compound  symmetry  case  functional  result
(NO)(ClF2)  Cm  -  BSE on r²SCAN  linear dichroism at the O 1s absorption edge 14.523 Mb; Bethe-Salpeter exciton binding energy Eb of the first O 1s absorption peak 3.9 eV
cesium strontium iodide  No. 62  -  r²SCAN+rVV10  atomic volume 46 Å3/atom
CaCu3Li2Y4  No. 123  -  DFT-r2SCAN  net magnetic moment μ 0.0 μB per atom
PdBr2F  Immm  -  DFT-r2SCAN  minimum plasma energy over polarizations 1.85 eV; flat-surface absorptance averaged over the solar spectrum 50 %; localised surface plasmon Q factor (−ε1/ε2) for 1550 nm light 1.94; spectral reflectance at 1550 nm 45 %; reflectance contrast between polarisations at 1550 nm 74 points
Tl2YSbS4  R-3m  -  DFT-r2SCAN  smallest principal value of the conduction-band effective mass tensor 0.23 m_0; largest principal value of the conduction-band effective mass tensor 0.59 m_0; electron DOS mass 0.29 m_0; splitting between the lowest and next conduction bands at the conduction band minimum 1.26 eV; minimum energy separation to the next conduction band for states near the CBM 1.15 eV; mh* along the lightest direction 0.26 m_0
InSnTe  No. 156  wavelength: 300, thickness: 10  DFT-PBEsol  minimum plasma energy over polarizations 6.66 eV; spectral reflectance at 300 nm 65 %; localised surface plasmon Q factor (−ε1/ε2) for 300 nm light 1.43; CIE 1976 lightness (L*) 90; CIELAB a* 3; color coordinate b* 2
F3K  No. 166  -  DFT-HSE06  net magnetic moment μ 0.0 μB per atom
caesium sodium bismuth chloride  No. 225  -  r²SCAN, of the electrons alone, at long wavelengths  real part of the refractive index 1.710; linear birefringence 0.000
β-zirconium nitride iodide  -  -  DFT-HSE06  calculated energy band gap 1.5 eV
B3Ru2  No. 194  -  DFT-r2SCAN  ρ(300 K) for 8 nm × 8 nm wire from r2SCAN 13.4 micro-ohm cm
scheelite-type NaIO4  I41/a  -  DFT-r2SCAN  net magnetic moment μ 0.0 μB per atom
Li2N4W2Zn  No. 156  -  DFT-r2SCAN  mass per unit volume 9.70 g/cm^3; formation energy with respect to competing phases 114 meV/atom; cohesive energy per atom 5.03 eV/atom